DFT results

Calculations on Y$_{8}$MgC$_{4}$ in C2/m, #12 with DFT-r2SCAN yield a states at the Fermi level per eV per atom of its element (Y 4d) of 0.65 and a states at the Fermi level per eV per atom of its element (C 2p) of 0.068.